When an O atom (bonded to 2 Ga and 1 Zn; 3.98 Å from the defect) at an O vacancy holding two H (charge +2; as one H on metal and a hydroxyl; the missing O was bonded to 2 In, 1 Ga and 1 Zn; nearest metals Ga at 1.7 Å, Zn at 2.2 Å, In at 2.3 Å, In at 2.3 Å and In at 3.7 Å) in amorphous InGaZnO4 (cooled at 270 K/ps) is calculated with HSE06 on r²SCAN geometries (remark: such values missed their lab check; a learned potential made the glass), the quadrupole coupling C_Q of ¹⁷O is 6.03 MHz.